Calculated properties

With transition-state theory on ωB97M-V//r²SCAN+rVV10 with a CCSD(T) cluster correction, we obtain for the reaction O-H* + O-SnCl3* → (O)2SnCl2* + HCl (later ligand exchange; following O-H* + SnCl4 → O-SnCl3* + HCl; the grafted Sn is bonded to one O and one OH of the surface) on amorphous SiO$_{2}$ with 4.1 OH/nm² (1.45 nm² cell) (remark: r2SCAN+rVV10 missed its lab check on barriers; one patch of a glass that a learned potential made) a log10 of the rate coefficient for crossing the barrier, in s⁻¹, at 100 °C of -0.2, a log10 of the rate coefficient for crossing the barrier, in s⁻¹, at 200 °C of 2.4, a log10 of the rate coefficient for crossing the barrier, in s⁻¹, at 300 °C of 4.1 and a log10 of the rate coefficient for crossing the barrier, in s⁻¹, at 400 °C of 5.3.